DFT results

monoclinic La6Bi2Sb3Se in No. 12 / r²SCAN+rVV10 / 5d-projected electron count per La site in the occupied bands: 2.0 / 4f-projected electron count per La site in the occupied bands: 0.2 / band center ε_4f − EF of occupied La states: -1.75 eV / 6s-projected electron count per Bi site in the occupied bands: 1.6 / band center ε_6s − EF of occupied Bi states: -10.64 eV / 6p-projected electron count per Bi site in the occupied bands: 3.7
monoclinic CeTiO3Br in No. 12 / r²SCAN+U / 2p-projected electron count per O site in the occupied bands: 4.8 / DOS-weighted average of E − E_VBM over occupied O 2p states: -4.52 eV / 4p-projected electron count per Br site in the occupied bands: 5.4 / DOS-weighted average of E − E_VBM over occupied Br 4p states: -3.67 eV